Calculated properties

Ba2PdPt [P21/m]
functional: DFT (r2SCAN)
bare Drude plasma energy: 1.69 eV
minimum unscreened ħω_p over polarizations: 1.38 eV
position of the lowest plasmon resonance: 6.01 eV
solar absorptance at zero transmittance: 55 %
fraction of daylight transmitted by a 10-nm-thick film: 37 %
bandwidth of hyperbolic dispersion: 0.00 eV

ScTi2 [#63]
functional: DFT (r2SCAN)
bare Drude plasma energy: 1.65 eV
minimum unscreened ħω_p over polarizations: 0.70 eV
position of the lowest plasmon resonance: 8.35 eV
solar absorptance at zero transmittance: 43 %
fraction of daylight transmitted by a 10-nm-thick film: 19 %
bandwidth of hyperbolic dispersion: 0.00 eV

Rh5Pt [#123]
functional: DFT (r2SCAN)
bare Drude plasma energy: 8.75 eV
minimum unscreened ħω_p over polarizations: 8.29 eV
position of the lowest plasmon resonance: 8.79 eV
plasmonic quality factor −ε1/ε2 at 633 nm: 1.2
solar absorptance at zero transmittance: 16 %
fraction of daylight transmitted by a 10-nm-thick film: 11 %

YMgAu4 [#12]
functional: DFT (r2SCAN)
bare Drude plasma energy: 5.69 eV
minimum unscreened ħω_p over polarizations: 5.35 eV
position of the lowest plasmon resonance: 10.64 eV
plasmonic quality factor −ε1/ε2 at 633 nm: 0.32
solar absorptance at zero transmittance: 38 %
fraction of daylight transmitted by a 10-nm-thick film: 29 %

dititanium carbide [#164]
functional: DFT (r2SCAN)
bare Drude plasma energy: 3.51 eV
minimum unscreened ħω_p over polarizations: 2.69 eV
position of the lowest plasmon resonance: 16.49 eV
solar absorptance at zero transmittance: 52 %
fraction of daylight transmitted by a 10-nm-thick film: 38 %
bandwidth of hyperbolic dispersion: 0.00 eV

Y2Pt3AgSi4 [#115]
functional: DFT (r2SCAN)
bare Drude plasma energy: 5.16 eV
minimum unscreened ħω_p over polarizations: 4.05 eV
position of the lowest plasmon resonance: 17.51 eV
plasmonic quality factor −ε1/ε2 at 633 nm: 0.28
solar absorptance at zero transmittance: 44 %
fraction of daylight transmitted by a 10-nm-thick film: 42 %

YMnGe3 [#194]
functional: DFT (r2SCAN)
bare Drude plasma energy: 3.64 eV
minimum unscreened ħω_p over polarizations: 3.28 eV
position of the lowest plasmon resonance: 16.70 eV
solar absorptance at zero transmittance: 42 %
fraction of daylight transmitted by a 10-nm-thick film: 20 %
bandwidth of hyperbolic dispersion: 0.00 eV

Ni12B5As [#71]
functional: DFT (r2SCAN)
bare Drude plasma energy: 3.04 eV
minimum unscreened ħω_p over polarizations: 2.71 eV
position of the lowest plasmon resonance: 21.42 eV
plasmonic quality factor −ε1/ε2 at 633 nm: 0.32
solar absorptance at zero transmittance: 37 %
fraction of daylight transmitted by a 10-nm-thick film: 25 %

Sc2Co3Pt [#194]
functional: DFT (r2SCAN)
bare Drude plasma energy: 3.28 eV
minimum unscreened ħω_p over polarizations: 3.12 eV
position of the lowest plasmon resonance: 9.32 eV
plasmonic quality factor −ε1/ε2 at 633 nm: 0.13
solar absorptance at zero transmittance: 40 %
fraction of daylight transmitted by a 10-nm-thick film: 21 %

BaPt3GeSi [#63]
functional: DFT (r2SCAN)
bare Drude plasma energy: 3.90 eV
minimum unscreened ħω_p over polarizations: 2.81 eV
position of the lowest plasmon resonance: 11.78 eV
solar absorptance at zero transmittance: 51 %
fraction of daylight transmitted by a 10-nm-thick film: 38 %
bandwidth of hyperbolic dispersion: 0.00 eV

Y2NiCu [#11]
functional: DFT (r2SCAN)
bare Drude plasma energy: 3.83 eV
minimum unscreened ħω_p over polarizations: 2.96 eV
position of the lowest plasmon resonance: 6.41 eV
plasmonic quality factor −ε1/ε2 at 633 nm: 0.25
solar absorptance at zero transmittance: 39 %
fraction of daylight transmitted by a 10-nm-thick film: 29 %

AgZnGa3 [Cmcm]
functional: DFT (r2SCAN)
bare Drude plasma energy: 6.07 eV
minimum unscreened ħω_p over polarizations: 5.09 eV
position of the lowest plasmon resonance: 12.87 eV
plasmonic quality factor −ε1/ε2 at 633 nm: 0.71
solar absorptance at zero transmittance: 23 %
fraction of daylight transmitted by a 10-nm-thick film: 10 %

YRh5SnP2 [P4/mmm]
functional: DFT (r2SCAN)
bare Drude plasma energy: 2.04 eV
minimum unscreened ħω_p over polarizations: 1.18 eV
position of the lowest plasmon resonance: 20.36 eV
plasmonic quality factor −ε1/ε2 at 633 nm: 0.20
solar absorptance at zero transmittance: 38 %
fraction of daylight transmitted by a 10-nm-thick film: 18 %

trinickel silicide [#194]
functional: DFT (r2SCAN)
bare Drude plasma energy: 4.41 eV
minimum unscreened ħω_p over polarizations: 3.41 eV
position of the lowest plasmon resonance: 19.76 eV
plasmonic quality factor −ε1/ε2 at 633 nm: 0.46
solar absorptance at zero transmittance: 38 %
fraction of daylight transmitted by a 10-nm-thick film: 25 %

CaNi4Ag [#216]
functional: DFT (r2SCAN)
bare Drude plasma energy: 3.49 eV
position of the lowest plasmon resonance: 8.55 eV
plasmonic quality factor −ε1/ε2 at 633 nm: 0.25
solar absorptance at zero transmittance: 37 %
fraction of daylight transmitted by a 10-nm-thick film: 23 %
interband ε2 averaged over 800–2500 nm: 46

CaMgAu5 [#119]
functional: DFT (r2SCAN)
bare Drude plasma energy: 5.20 eV
minimum unscreened ħω_p over polarizations: 4.98 eV
plasmonic quality factor −ε1/ε2 at 633 nm: 0.70
solar absorptance at zero transmittance: 31 %
fraction of daylight transmitted by a 10-nm-thick film: 31 %
bandwidth of hyperbolic dispersion: 0.00 eV

BaYPt2P2 [P-3m1]
functional: DFT (r2SCAN)
bare Drude plasma energy: 3.88 eV
minimum unscreened ħω_p over polarizations: 0.65 eV
position of the lowest plasmon resonance: 13.29 eV
plasmonic quality factor −ε1/ε2 at 633 nm: 0.18
solar absorptance at zero transmittance: 50 %
fraction of daylight transmitted by a 10-nm-thick film: 50 %

Zr4Cu3 [I4/mmm]
functional: DFT (r2SCAN)
bare Drude plasma energy: 3.91 eV
minimum unscreened ħω_p over polarizations: 3.20 eV
position of the lowest plasmon resonance: 15.16 eV
solar absorptance at zero transmittance: 40 %
fraction of daylight transmitted by a 10-nm-thick film: 17 %
bandwidth of hyperbolic dispersion: 0.00 eV

MgPd4Cu3 [#123]
functional: DFT (r2SCAN)
bare Drude plasma energy: 5.69 eV
minimum unscreened ħω_p over polarizations: 5.56 eV
plasmonic quality factor −ε1/ε2 at 633 nm: 0.47
solar absorptance at zero transmittance: 37 %
fraction of daylight transmitted by a 10-nm-thick film: 26 %
bandwidth of hyperbolic dispersion: 0.00 eV

Sr2YAu2 [#127]
functional: DFT (r2SCAN)
bare Drude plasma energy: 2.57 eV
minimum unscreened ħω_p over polarizations: 2.49 eV
position of the lowest plasmon resonance: 8.63 eV
plasmonic quality factor −ε1/ε2 at 633 nm: 0.80
solar absorptance at zero transmittance: 37 %
fraction of daylight transmitted by a 10-nm-thick film: 38 %

Ca3Mg7Sn4 [#12]
functional: DFT (r2SCAN)
bare Drude plasma energy: 2.23 eV
minimum unscreened ħω_p over polarizations: 1.93 eV
position of the lowest plasmon resonance: 12.06 eV
solar absorptance at zero transmittance: 45 %
fraction of daylight transmitted by a 10-nm-thick film: 18 %
bandwidth of hyperbolic dispersion: 0.00 eV

Sc4Ir7Ge6 [#229]
functional: DFT (r2SCAN)
bare Drude plasma energy: 2.57 eV
solar absorptance at zero transmittance: 53 %
fraction of daylight transmitted by a 10-nm-thick film: 17 %
interband ε2 averaged over 800–2500 nm: 10

Mg7In4 [#187]
functional: DFT (r2SCAN)
bare Drude plasma energy: 5.33 eV
minimum unscreened ħω_p over polarizations: 3.92 eV
position of the lowest plasmon resonance: 11.37 eV
plasmonic quality factor −ε1/ε2 at 633 nm: 0.57
solar absorptance at zero transmittance: 27 %
fraction of daylight transmitted by a 10-nm-thick film: 10 %

Ti2CoNi [#123]
functional: DFT (r2SCAN)
bare Drude plasma energy: 4.24 eV
minimum unscreened ħω_p over polarizations: 2.46 eV
position of the lowest plasmon resonance: 8.29 eV
solar absorptance at zero transmittance: 45 %
fraction of daylight transmitted by a 10-nm-thick film: 28 %
bandwidth of hyperbolic dispersion: 0.00 eV

NiPdCuZn [#216]
functional: DFT (r2SCAN)
bare Drude plasma energy: 5.40 eV
position of the lowest plasmon resonance: 12.44 eV
plasmonic quality factor −ε1/ε2 at 633 nm: 0.40
solar absorptance at zero transmittance: 36 %
fraction of daylight transmitted by a 10-nm-thick film: 24 %
interband ε2 averaged over 800–2500 nm: 33

NiPtZn2 [#123]
functional: DFT (r2SCAN)
bare Drude plasma energy: 6.92 eV
minimum unscreened ħω_p over polarizations: 6.09 eV
position of the lowest plasmon resonance: 15.74 eV
plasmonic quality factor −ε1/ε2 at 633 nm: 0.43
solar absorptance at zero transmittance: 35 %
fraction of daylight transmitted by a 10-nm-thick film: 28 %

ordered BaGe0.5Si1.5 [#69]
functional: DFT (r2SCAN)
bare Drude plasma energy: 4.29 eV
minimum unscreened ħω_p over polarizations: 2.23 eV
position of the lowest plasmon resonance: 11.78 eV
plasmonic quality factor −ε1/ε2 at 633 nm: 0.43
solar absorptance at zero transmittance: 45 %
fraction of daylight transmitted by a 10-nm-thick film: 51 %

UGa3 [#221]
functional: DFT (r2SCAN)
bare Drude plasma energy: 5.23 eV
position of the lowest plasmon resonance: 14.63 eV
solar absorptance at zero transmittance: 38 %
fraction of daylight transmitted by a 10-nm-thick film: 14 %
interband ε2 averaged over 800–2500 nm: 30

La2Co [Pnma]
functional: DFT (r2SCAN)
bare Drude plasma energy: 2.83 eV
minimum unscreened ħω_p over polarizations: 2.74 eV
position of the lowest plasmon resonance: 10.31 eV
solar absorptance at zero transmittance: 44 %
fraction of daylight transmitted by a 10-nm-thick film: 17 %
bandwidth of hyperbolic dispersion: 0.00 eV

BaAu12Ga6 [R-3m]
functional: DFT (r2SCAN)
bare Drude plasma energy: 4.78 eV
minimum unscreened ħω_p over polarizations: 4.59 eV
position of the lowest plasmon resonance: 10.76 eV
plasmonic quality factor −ε1/ε2 at 633 nm: 1.1
solar absorptance at zero transmittance: 25 %
fraction of daylight transmitted by a 10-nm-thick film: 26 %

Sr2Os3B5 [#5]
functional: DFT (r2SCAN)
bare Drude plasma energy: 2.64 eV
minimum unscreened ħω_p over polarizations: 1.99 eV
position of the lowest plasmon resonance: 17.00 eV
solar absorptance at zero transmittance: 59 %
fraction of daylight transmitted by a 10-nm-thick film: 36 %
bandwidth of hyperbolic dispersion: 0.00 eV

YZrSi2 [Amm2]
functional: DFT (r2SCAN)
bare Drude plasma energy: 3.27 eV
minimum unscreened ħω_p over polarizations: 2.35 eV
position of the lowest plasmon resonance: 16.48 eV
solar absorptance at zero transmittance: 50 %
fraction of daylight transmitted by a 10-nm-thick film: 28 %
bandwidth of hyperbolic dispersion: 0.00 eV